First-principles data

According to PBEsol, HgCdTe2 (P3m1) (+1.5% biaxial strain parallel to (0001)) (remark: without LO-TO splitting) has a highest optical phonon frequency at Γ of 140 cm⁻¹.
Experiment gives GeS2 (phase not stated) a formation enthalpy of -125.4 kJ/mol (298 K). According to PBE+D3(BJ), GeS2 (germanium(IV) sulfide) (P42/nmc) has a ΔH_f of -0.41 eV/atom.